Computed values

compound  symmetry  system  functional  remark  result
NaMoCl6  R-3  -  MS-B86bl  -  electronic density of states near the Fermi level (within about 0.4 eV) 0.418 states/eV per atom; spin polarisation in the vicinity of the Fermi level 97.71 %; maximum local spin moment 0.927 μB
intermetallic Au₃In₂Bi₂  #12  (001) face, 5.7 Å slab  DFT (PBEsol)  -  electronic density of states near the Fermi level (within about 0.2 eV) 0.351 states/eV per atom
HfRhAs  P-62m  -  DFT (r2SCAN)  -  lattice constant a 6.667 Å; c lattice constant 3.808 Å; mass density 12.11 g/cc; average nearest-neighbor distance 2.579 Å; closest atom–atom distance 2.492 Å
tetrataenite (NiFe)  -  In dopant on a Fe site, 1 of 16 replaced  r²SCAN+rVV10  -  electronic density of states near the Fermi level (within about 0.4 eV) 0.617 states/eV per atom; spin polarisation in the vicinity of the Fermi level -53.18 %; net spin magnetic moment per cell 53.05 μB; maximum local spin moment 3.023 μB
Mg8LaSb6  R-3  -  PET-OMat-S (machine-learned potential)  -  G_Hill 18.26 GPa; E_Hill 47.62 GPa; c11 64.19 GPa; c12 34.43 GPa; c13 26.91 GPa; c33 60.15 GPa
Sc₄Ge₂O  #139  (100) face, 8.3 Å slab  DFT (r2SCAN)  -  calculated band-gap energy 0.00 eV
intermetallic YbPb₃  -  slab cut parallel to the (111) plane, with a thickness of about 8 Å  DFT (r2SCAN)  -  electronic density of states near the Fermi level (within about 0.2 eV) 0.900 states/eV per atom
barium iridium germanide BaIrGe  #198  -  DFT (PBEsol)  -  mean atomic volume 25.1 Å³/atom
D019 MoIr₃  -  Be dopant on an Ir site, 1 of 18 replaced  DFT (r2SCAN)  -  lattice constant a 5.486 Å; c lattice constant 4.372 Å; average distance from the impurity site to the 12 nearest atoms 2.706 Å; ΔV_atom/V_atom -0.936 %
intermetallic Au₄Ag₃Bi  #51  neutral Au-on-Ag antisite defect (site 3 of 3), 32-atom supercell, referenced to the pure elements  r²SCAN+SOC  doubtful: it includes the strain energy of another functional's geometry  defect formation energy -0.05 eV
Ge₂PtS₂Te₂  #12  ultrathin sheet, 3L  r²SCAN+D3(BJ)  -  energy of cleavage 0.40 J/m2
Zr8CN2  C2/m  -  PET-OMAD-S (machine-learned potential)  -  E_form -0.89 eV atom⁻¹